Simulation summary

We ran DFT (PBEsol) on ClFOPb2 (Cmme) (remark: doubtful: it includes the strain energy of another functional's geometry) and found that its E_f is -1.59 eV/atom.
When octalithium plumbate (R-3) is calculated with DFT (PBEsol), the E_f is -1.77 eV/atom.
When As3Cd2I (C2/c) is calculated with DFT (PBE), the E_f is -0.24 eV/atom.
When Cs2HgSe2 (Pbam) is calculated with r2SCAN meta-GGA (remark: doubtful: it includes the strain energy of another functional's geometry), the E_f is -1.05 eV/atom.
When cubic antiperovskite Ca3GeO (Pm-3m) is calculated with r2SCAN+rVV10, the E_f is -1.77 eV/atom.
We ran DFT-LDA on Si4C3Ge (P3m1) (remark: doubtful: it includes the strain energy of another functional's geometry) and found that its E_f is 0.06 eV/atom.
When LaAgO2 (R-3m) is calculated with MACE-MPA-0 (machine-learned potential), the E_f is -2.36 eV/atom.
When Mg3Pb3S4Se2 (Cm) is calculated with SevenNet-l3i5 (machine-learned potential), the E_f is -0.89 eV/atom.
When Cl2Cs2F4Zr (P4/mmm) is calculated with RPBE (remark: doubtful: it includes the strain energy of another functional's geometry), the E_f is -2.51 eV/atom.
When GePbSSe (Pmm2) is calculated with PET-OMat-S (machine-learned potential), the E_f is -0.34 eV/atom.
When BrINa2 (P4/mmm) is calculated with PET-OMat-S (machine-learned potential), the E_f is -1.51 eV/atom.
We ran PET-OMat-S (machine-learned potential) on ZrMnGa2 (Cmmm) and found that its E_f is -0.32 eV/atom.
When C15 HfNi2 (Fd-3m) is calculated with MACE-MPA-0 (machine-learned potential), the E_f is -0.48 eV/atom.
We ran DFT (PBEsol) on scandium(III) oxide (R-3c) and found that its E_f is -3.63 eV/atom. Measurements on Sc2O3 (Ia-3) find a formation enthalpy of -455.4 kcal/mol (298 K).
When MgSe2Zn (P3m1) (P3m1 chemical order, 25% hetero-pairs) is calculated with PET-MAD-S 1.6+D3(BJ) (machine-learned potential), the E_f is -1.15 eV/atom.
When HgMg4Te5 (I-4) is calculated with PET-OMat-S (machine-learned potential), the E_f is -0.73 eV/atom.